Within r2SCAN+D3(BJ), TiHf4S6Se4 (#156) (+0.5% [1-100] uniaxial strain) is found to have a unit-cell parameter a of 3.654 angstrom, a lattice constant c of 29.84 angstrom, a density ρ of 6.130 g/cm^3, a mean NN distance of 2.549 angstrom, a shortest Se–X distance (X in the first shell) of 2.589 angstrom and a maximum distance from Se to its first-shell neighbors of 2.661 angstrom.